First-principles data

r²SCAN predicts that the (1 0 0) face of Nb₆PtAl [Pm-3] has a γ_surf of 2.38 J/m2.

r2SCAN+rVV10 gives the (1 0 0) face of RbKPdP₂ [Cmcm] (remark: perhaps lowered by a distortion) a γ_surf of 0.49 J/m2.